1. N adatom on Rh(111) with 2.5 Me-amd per nm² preadsorbed, 1.57 nm² cell, Me-amd: N,N'-dimethylacetamidinate: r2SCAN+rVV10//rev-vdW-DF2 (remark: the same calculation in rev-vdW-DF2 missed its lab check on clean surfaces; the slab's lower magnetic state isn't used) formation energy with NH3(g) and H2(g) as reference states 0.34 eV
2. CHCHNH* on Co/Si-terminated CoSi2(110): optB88-vdW//rev-vdW-DF2 (remark: the same calculation in rev-vdW-DF2 missed its lab check) E_form (ref. CH4(g), NH3(g), H2(g)) 1.38 eV
3. an O vacancy near the interface of Al2O3 on In0.5Ga0.5As(110), 0.3 Å into the amorphous Al2O3 from interface 1, the upper (110) face of In0.5Ga0.5As against Al2O3, at a site bonded to 2 Al + 1 Ga, Fermi level at the VBM of In0.5Ga0.5As, against O2 molecules: HISS (remark: one site in one model; includes a wider rearrangement of the stack; not converged with the cell's size; not checked against measurements) ΔHf (q = 0) 4.15 eV
4. substitutional fluorine impurity (F_O) in an amorphous oxide of In and Zn in the atomic ratio 1:5, mean over 3 sites with 3 Zn around the defect's anion, Fermi level at the conduction band minimum, against ½F2 and ½O2: HSE (remark: a learned potential made the glass; not checked against measurements) charged-state formation energy (q = +1) -1.44 eV
5. HfHCp adsorbed on Hf/N-terminated HfN(100): rev-vdW-DF2 (remark: this method missed its lab check) formation energy E_f with respect to solid hafnium and gaseous CH4 and H2 3.99 eV
6. O vacancy close to the o-HfO2(100)/a-SiO2 heterointerface, 0.3 Å into the orthorhombic HfO2 from interface 1, at a site bonded to 2 Hf + 1 Si, Fermi level at the VBM of orthorhombic HfO2, against O2 molecules: r²SCAN (remark: one site in one model; includes a wider rearrangement of the stack; not checked against measurements) ΔHf (q = +1) 3.46 eV
7. Al(dmap)I adsorbed on Al/Cu-terminated η2-CuAl(001) (axes b < c < a), dmap: 1-dimethylamino-2-propoxide: optB88-vdW//rev-vdW-DF2 (remark: the same calculation in rev-vdW-DF2 missed its lab check) E_f relative to solid Al and gas-phase CH4, H2O, NH3, HI and H2 molecules -0.36 eV
8. interstitial O atom in the vicinity of the a-HfO2/a-InGa3Zn2O8 interface, 0.7 Å into a-HfO2 from interface 1, q = +2: 2 O neighbors, q = -2: 2 Hf + 2 Zn neighbors, EF = E_VBM(a-InGa3Zn2O8), O2 molecule reference: HSE (remark: one site in one model; includes a wider rearrangement of the stack; not converged with the cell's size; not checked against measurements) ΔHf (q = 0) 0.70 eV
9. C on Si's site near the interface of SiO2 on 4H-SiC(1-100), 0.3 Å into the amorphous SiO2 from interface 1, at a site bonded to 1 C + 3 O, Fermi level at the VBM of 4H-SiC, against graphite and Si: HSE (remark: one site in one model; involves a charge that breaks a bond of the interface's own; not checked against measurements) ΔHf (q = -1) 9.03 eV
10. O interstitial in amorphous In-Ga-Zn-O (In:Ga:Zn = 1:2:1), at a site where it rests at charge 0 as a peroxide ion, with O bonded to Ga at 1.87 Å, Zn at 2.22 Å, and O bonded to Zn at 1.96 Å, In at 2.15 Å, Fermi level at the conduction band minimum, against ½O2: DD-PBE0 (remark: a learned potential made the glass; not checked against measurements, and a related check on crystals missed; a single hole may be bound too weakly; one site in one model; includes a lasting rearrangement of the glass) charged-state formation energy (q = -1) -0.11 eV
11. atomic Ir bound to the boron-modified Ir(111) surface (23.3 B adatoms per nm²), cell cross-section 1.03 nm^2: optB88-vdW//rev-vdW-DF2 (remark: the same calculation in rev-vdW-DF2 missed its lab check on clean surfaces; the search may have missed a lower arrangement of the layer) formation energy referenced to solid Ir 0.04 eV, weakening of adsorption relative to the clean surface (positive if weaker) -1.69 eV
12. O_i close to the Si(001)–HfSiO4 boundary, 0.8 Å into the Si from interface 2, the lower (001) face of Si against HfSiO4, bonded to 2 Si at charge 0, bonded to 1 Hf + 1 Si at charge -2, Fermi level at the VBM of Si, against O2 molecules: HSE (remark: one site in one model; not checked against measurements) ΔHf (q = 0) -3.50 eV
13. O interstitial in amorphous In-Ga-Zn-O (In:Ga:Zn = 2:1:2), at a site where it rests at charge 0 as a peroxide ion, with O bonded to Zn at 2.10 Å, In at 2.20 Å, In at 2.23 Å, and O bonded to In at 2.30 Å, In at 2.41 Å, In at 2.44 Å, Fermi level at the conduction band minimum, against ½O2: HSE06 (relaxed in HSE06) (remark: a learned potential made the glass; not checked against measurements, and a related check on crystals missed; one site in one model) charged-state formation energy (q = 0) 0.98 eV, charged-state formation energy (q = -1) 0.40 eV, charged-state formation energy (q = -2) -0.90 eV
14. V_O near the a-La2O3/a-HfO2 interface, layer: amorphous HfO2, distance from interface 2: 5.2 Å, bonded atoms: 3 Hf, Fermi level: VBM of a-La2O3, reference: O2 molecules: HISS (remark: one site in one model; includes a wider rearrangement of the stack; not converged with the cell's size; a lower structure may be missing; not checked against measurements) ΔHf (q = +2) -1.66 eV
15. V_O near the a-Y2O3/a-SiO2 interface, depth 5.3 Å in a-Y2O3 from interface 1, site with 3 Y bonds, Fermi level at the a-Y2O3 valence-band maximum, referenced to O2 molecules: HISS (remark: one site in one model; a lower structure may be missing; not checked against measurements) ΔHf (q = +2) -2.15 eV
16. H_i near the o-HfO2(100)/a-Al2O3 interface, 3.6 Å into the amorphous Al2O3 from interface 1, bonded to 1 O at charge +1, bonded to 2 Al at charge -1, Fermi level at the VBM of orthorhombic HfO2, against H2 molecules: r²SCAN (remark: one site in one model; includes a wider rearrangement of the stack; not checked against measurements) ΔHf (q = +1) -2.21 eV
17. interstitial molecular N2 in amorphous In-Ga-Zn-O with In:Ga:Zn of 5:1:6, for EF at the CB minimum and a reservoir of N2 gas, at the edge of a void where it settles at charge 0 as undissociated N2, one N having zero metal coordination and its partner attached to Zn at 2.44 Å: DD-PBE0 (remark: a learned potential made the glass; not checked against measurements; without dispersion; one site in one model; includes a lasting rearrangement of the glass) charged-state formation energy (q = 0) 1.44 eV
18. H* on Si-terminated Mo3Si(110) with Cl preadsorbed at a coverage of 8.9 nm⁻², cell cross-section 1.35 nm^2: r2SCAN+rVV10//rev-vdW-DF2 (remark: the same calculation in rev-vdW-DF2 missed its lab check on clean surfaces) formation energy with H2(g) as the reference state -0.38 eV, weakening of adsorption relative to the clean surface (positive if weaker) -0.24 eV
19. Al(dmap) adsorbed on Al/Cu-terminated θ-CuAl2(101), dmap: 1-dimethylamino-2-propoxide: optB88-vdW//rev-vdW-DF2 (remark: the same calculation in rev-vdW-DF2 missed its lab check) formation energy referenced to solid Al and gas-phase CH4, H2O, NH3 and H2 1.85 eV
20. trigonal Al3Ni2 in P-3m1, neutral V_Ni, chemical-potential range limited by precipitation of the pure elements or by vacancies forming spontaneously, without other compounds as competing phases: RPBE on r2SCAN geometries (remark: not checked against measurements) defect formation energy (Ni-rich) 1.93 eV, defect formation energy (Al-rich) 0.44 eV
21. atomic O adsorbed on Mo(110) precovered with 1.7 acac per nm², 1.75 nm² cell, acac: acetylacetonate: RPBE//rev-vdW-DF2 (remark: the same calculation in rev-vdW-DF2 missed its lab check on clean surfaces; the search may have missed a lower arrangement of the layer) formation energy with H2O(g) and H2(g) as reference states -1.49 eV
22. interstitial O in amorphous InGaZnO4 of low density (5.53 g/cm³), at a site where it rests at charge 0 as a peroxide ion, with O bonded to Ga at 1.87 Å, Zn at 1.95 Å, and O bonded to Zn at 1.96 Å, Zn at 2.19 Å, Fermi level at the conduction band minimum, against ½O2: DD-PBE0 (remark: a learned potential made the glass; not checked against measurements, and a related check on crystals missed; one site in one model) charged-state formation energy (q = -2) -2.93 eV
23. V_Si near the interface of HfO2/SiO2 on Si0.75Ge0.25(001) strained to Si, 7.3 Å into the Si0.75Ge0.25 from interface 4, the lower (001) face of Si0.75Ge0.25 against SiO2, at a site bonded to 1 Ge + 3 Si, Fermi level at the VBM of Si0.75Ge0.25, against Si: HSE (remark: one site in one model; includes a wider rearrangement of the stack; the carrier is trapped on other atoms nearby; not checked against measurements) ΔHf (q = +1) 3.63 eV
24. O vacancy close to the o-Hf0.5Zr0.5O2(100)/a-Al2O3 heterointerface, 2.9 Å into the amorphous Al2O3 from interface 2, at a site bonded to 3 Al, Fermi level at the VBM of orthorhombic Hf0.5Zr0.5O2, against O2 molecules: HISS (remark: one site in one model; a lower structure may be missing; not checked against measurements) ΔHf (q = +2) -4.82 eV